| Formula | System | Method | Remark | Minimum bond distance r_min(N–Si) [angstrom] | N-Si bond length (max) [angstrom] | N–Si bond length to the adsorbate [angstrom] |
|---|---|---|---|---|---|---|
| bare β-Si3N4(0001) | surface N atom (bonded to 3 Si, and to Si of the adsorbate; level with the adsorbate-free surface's top heavy atom) beside intact adsorbed SiF4, coverage 0.67 per nm² | r²SCAN+rVV10 | the surface is metastable, as it has a lower form; partly dissociated, with a bond stretched by over 18%; at best metastable, as a reacted form is lower | 1.78 | 1.92 | 1.82 |